First-principles data

transition-state theory on optB88-vdW//r2SCAN+rVV10 gives the reaction Ru(dmpd)2 → C14H21Ru* + H* (by C-H scission; Ru(dmpd)2 = bis(2,4-dimethylpentadienyl)ruthenium) on bare ruthenium(0001) (surface cell area 1.01 nm², p = 10 Pa) (remark: r2SCAN+rVV10 missed its lab check on sticking probabilities; crowded by its periodic images; the adsorbed molecule has a nearly broken bond) a log10 of the net rate per site in s⁻¹ at 150 °C, for this reaction in the absence of competing ones of 4.2, a log10 of the net rate per site in s⁻¹ at 250 °C, for this reaction in the absence of competing ones of 4.1, a log10 of the net rate per site in s⁻¹ at 350 °C, for this reaction in the absence of competing ones of 4.1 and a log10 of the net rate per site in s⁻¹ at 450 °C, for this reaction in the absence of competing ones of 4.1.
transition-state theory on r2SCAN+rVV10 predicts that the reaction N-H* + AlCl3 → N-AlCl2* + HCl on amorphous Si3N4 surface with 4.3 NH2 nm⁻² and 4.3 NH nm⁻² (surface cell area 1.16 nm², p = 10 Pa) (remark: not checked against measurements; its edge-sharing tetrahedra may be unusually reactive; one patch of a glass that a learned potential made; the adsorbed by-product has given its proton to another atom; the slab has a lower form) has an Ea,des of the gaseous product at 250 °C (Arrhenius) of 0.82 eV, a log10 A (s⁻¹) for desorption of the gaseous product at 250 °C of 16.5 and a decadic logarithm of the rate constant for release of the gaseous product from the surface in s⁻¹ at 250 °C of 8.6.
PBE0-D3(BJ) gives gaseous AlH(N(CH3)2)2 a dipole moment μ of 0.84 D, a HOMO energy (E_HOMO) of -5.96 eV, a theoretical HOMO-LUMO gap (E_LUMO − E_HOMO) of 5.72 eV, a zero-point energy (ZPE) of 450.6 kJ/mol and a Sm° (T = 298 K) of 410 J/(mol K).
HSE06 on r2SCAN+rVV10 geometries gives layered hexagonal AlN doped with 33.3 cat% In, held flat (Al32In16N48 SQS supercell, one configuration, coherent with wurtzite (0001) at -2% biaxial strain) (remark: this method missed its lab check) a theoretical energy band gap (counting any defect levels) of 2.84 eV.
PBEsol on r2SCAN+rVV10 geometries gives an unsupported (010) nanosheet comprising 6 cationic layers of orthorhombic Pca21-ZrO2 (polar c axis, 2×1 supercell, clean surfaces) (remark: not checked against measurements) a surface energy (mean of both faces) of 1.58 J/m², a relative energy ΔE referenced to monoclinic P21/c bulk of 492.0 meV per cation, an E(parent bulk) − E(monoclinic P21/c bulk) of 52.3 meV per cation and an absolute vacuum-level difference between the two surfaces of 0.00 eV.
r2SCAN ΔSCF gives an O atom (neighbours Ga at 1.87 Å (which has 4 O), Zn at 2.00 Å (4 O), Zn at 2.13 Å (4 O), In at 2.22 Å (6 O); 2.42 Å from the defect) at interstitial H (charge -1; as H on metal; nearest metals Zn at 1.7 Å, Zn at 1.9 Å, In at 2.2 Å, Ga at 2.7 Å and Ga at 3.1 Å) in amorphous phase of InGaZnO4 (3 K/ps quench) (remark: not checked against measurements; a learned potential made the glass; usually not the lowest form at this charge; includes a lasting rearrangement of the glass; without the cell's charged background, about 0.2 eV higher per unit of positive charge) a ΔEB(O 1s) with respect to the pristine-film O average of -0.03 eV.
transition-state theory on r2SCAN+rVV10 gives the reaction Ru(tmm)(CO)3 → Ru(tmm)(CO)2* + CO (Ru(tmm)(CO)3 = tricarbonyl(trimethylenemethane)ruthenium) at a full inhibitor layer of butanoic acid (bound by nPrCOOH + OH* → C4H7O2* + H2O; 3.4 per nm²), less one molecule per cell, on amorphous SiO2 with 4.1 OH per 100 Å² of surface (surface cell area 1.45 nm², p = 10 Pa) (remark: not checked against measurements; an unconfirmed saddle; one patch of a glass that a learned potential made; the slab has a lower form; with estimated vibrations) a log10 of the net rate per site in s⁻¹ at 150 °C, for this reaction in the absence of competing ones of -15.2, a log10 of the net rate per site in s⁻¹ at 250 °C, for this reaction in the absence of competing ones of -12.6 and a log10 of the net rate per site in s⁻¹ at 350 °C, for this reaction in the absence of competing ones of -10.8.
CCSD(T)//PBE0-D3(BJ) predicts that the gas-phase reaction Ti(OMe)3(OEt) → Ti(OH)(OMe)3 + C2H4 (remark: not checked against measurements) has a 298 K reaction enthalpy of 62.8 kJ/mol.
r2SCAN-D4//rev-vdW-DF2 gives gaseous RuC4O4 in the saturated vapor over solid Ru3(CO)12 (molecular crystal, space group P21/c, Z = 4 in the primitive cell) (remark: the same calculation in rev-vdW-DF2 missed its lab check on differences between like compounds; melting and decomposition are ignored; this method overstates metal-organics' vapor pressures, on average over tenfold) a mol. frac. at temp. where VP is 1 Torr of 8.8e-11.
B2GP-PLYP-D3(BJ)//ωB97X-D3(BJ) predicts that the gas-phase dissociation RuMeCl → RuMe + Cl (remark: not checked against measurements; a ground state's spin is unsure) has a bond dissociation energy D_0 of 3.62 eV.
transition-state theory with Eckart tunneling on PBE0-D3(BJ)//ωB97X-D3(BJ) gives the gas-phase oxidative addition Ru(C2H5)Cp(CO) + H2 → RuH2(C2H5)Cp(CO) (remark: the same calculation in ωB97M-V missed its lab check on rates; part of the path wasn't followed, so the barrier may be higher; a lower saddle may exist; one step's saddle wasn't found in DFT; may be far slower at low pressure) a log10(k∞/cm³ molecule⁻¹ s⁻¹) at 100 °C of -18.6, a log10(k∞/cm³ molecule⁻¹ s⁻¹) at 200 °C of -16.8, a log10(k∞/cm³ molecule⁻¹ s⁻¹) at 300 °C of -15.5 and a log10(k∞/cm³ molecule⁻¹ s⁻¹) at 400 °C of -14.6.
transition-state theory on HSE06-D3(BJ)//r2SCAN+rVV10 gives WCl5 adsorbed on a full inhibitor layer of acetic acid (bound by AcOH + OH* → C2H3O2* + H2O; 5.4 per nm²) on amorphous Al2O3 with 7.2 OH per 100 Å² of surface (surface cell area 1.11 nm², p = 10 Pa) (remark: not checked against measurements; one patch of a glass that a learned potential made; the reference layer relaxed to a lower form; the slab has a lower form; with estimated vibrations) a log10 of the equilibrium fractional coverage by the intact molecule at 400 °C, ignoring reactions of -4.6.
r2SCAN + a Boltzmann size-effect model gives 2H Cu3Al martensite ((001) top surface, current along [100], single crystal, fully diffuse surfaces, setting with a < b) (remark: not checked against measurements; its bulk resistivity comes from a calculation that missed its lab check) a ρ_film (5 nm, 295 K) of 9.20 μΩ cm, a ρ_film (10 nm, 295 K) of 6.64 μΩ cm and a ρ_film (20 nm, 295 K) of 5.13 μΩ cm.
r2SCAN gives the boron–hydrogen complex (B_C–H_i) in 4H-silicon carbide (4H polytype, charge 0, Cs symmetry, local vibrational mode: the highest of 2, mainly a stretch of B-H) a H→D isotope shift of the defect's harmonic vibrational frequency of -680.3 1/cm, a harmonic H/D frequency ratio with the defect's H replaced by D of 1.358 and a ¹¹B→¹⁰B isotope shift of the harmonic frequency for the defect's B atom of 10.1 1/cm.
rev-vdW-DF2 gives CHCHCHCHCH adsorbed on Rh(111) precovered with 9.9 O per nm² (1.01 nm² cell) (remark: the layer rearranges into a higher form than its reference, and a lower one may exist; the search may have missed a lower arrangement of the layer) a closest C(ads)–Rh(surf) contact of 2.02 angstrom and a longest C–C bond in the adsorbed species of 1.46 angstrom.
HSE06 gives a Ta vacancy in a stack of amorphous Al2O3 between TaN(001) electrodes with 4.8 more O per nm² (electrode termination layer at interface 1, bonded to 5 N and 1 O atoms, sheet density 8.0×10¹³/cm²) (remark: one site in one model; only its sign was checked against measurements) a change in the barrier to electrons at the gate electrode (positive when the effective work function goes up) of 0.23 eV.
PBE0-D3(BJ)//ωB97X-D3(BJ) gives the gas-phase dissociative ionization e⁻ + ZrMeF → ZrMe⁺ + F + 2 e⁻ (remark: not checked against measurements; a ground state's spin is unsure) a reaction threshold energy from thermochemistry at 0 K of 12.79 eV.
rev-vdW-DF2//PBE0-D3(BJ) gives the gas-phase reaction MoH2(EtCp)2 → MoH2(EtCp) + EtCp (remark: not checked against measurements; a ground state's spin is unsure) a ΔHr(T = 298 K) of 507.6 kJ/mol.
RPBE predicts that a single W adatom on W(110) with Sb in a quarter of its top layer (remark: the same calculation in r2SCAN+rVV10 missed its lab check on metal adatoms; the adatom is metastable, as it's lower once it enters or rearranges the surface; the adatom is partly embedded, or the surface buckles under it; the added element's arrangement is assumed) has a ΔE_ads from the free atom (negative = exothermic) of -5.345 eV.
PBEsol + spin-orbit coupling + Landauer transport gives the fcc Ir(111) / Si-terminated fluorite CoSi2(111) junction (sequence from the lowest layer up, 13:7 near-coincidence of surface cells, strains within 0.7%, 5° rotation between one crystal's close-packed rows and the next's) (remark: the same calculation in r2SCAN missed its lab check on sharp joins of pure metals; an idealized interface) an area-specific resistance of 1.39 fΩ m², an electron reflection coefficient R (mean), bottom Ir side incidence of 75.4 %, a ⟨R⟩ from the top CoSi2 side of 47.0 % and a Landauer conductance per unit area of 0.4393 ×10¹⁵ S/m².
r2SCAN gives Hf0.5Zr0.5O2 + 6.25 at.% Sc (cation basis), orthorhombic Pbca, antipolar, with 1.56% of O sites empty to balance the dopant charge (polar-phase (111) in-plane lattice, ε∥ = 0%, this phase in its lowest-energy epitaxial orientation, single quasirandom Hf15Zr15Sc2O63 supercell) (remark: not checked against measurements) a shortest lattice parameter of the pseudocubic cell of 5.030 angstrom, an intermediate edge length of the pseudocubic cell of 5.100 angstrom and a largest pseudocubic lattice parameter of 5.242 angstrom.
harmonic transition-state theory on rev-vdW-DF2 gives the surface reaction H2O_ads → OH_ads + H_ads on single-crystal Ni(111) (remark: this method missed its lab check on barriers) a log10 kf(200 °C) in s⁻¹ of 4.2, a log10 kf(300 °C) in s⁻¹ of 5.6, a log10 kf(400 °C) in s⁻¹ of 6.5, a log10 of the reverse reaction rate per site in s⁻¹ at unit coverages and 300 °C of 2.3 and a log10 of the fraction of gas-phase collisions with the surface that lead to reaction at 300 °C of -5.7.
harmonic transition-state theory on RPBE//rev-vdW-DF2 predicts that the reaction Ir(CH3C(O)CHC(CH2)O)(acac)2* → Ir(acac)2* + CH3C(O)CHC(CH2)O* on Si-terminated IrSi(011) (axes b < a < c) (acac: acetylacetonate) (remark: the barrier may be too low, as DFT didn't follow the whole path; DFT didn't follow the whole path) has a log10 kf(200 °C) in s⁻¹ of -2.1, a log10 kf(300 °C) in s⁻¹ of 0.5, a log10 kf(400 °C) in s⁻¹ of 2.3 and a log10 of the reverse reaction rate per site in s⁻¹ at unit coverages and 300 °C of -24.6.
PBE0-D3(BJ) predicts that the gas-phase reaction TiCp2Me2 + NH3 → TiCp2Me(NH2) + CH4 (remark: not checked against measurements) has a 298 K reaction enthalpy of -95.4 kJ/mol and an entropy change of the reaction at 298 K and 1 bar of -19 J/(mol K).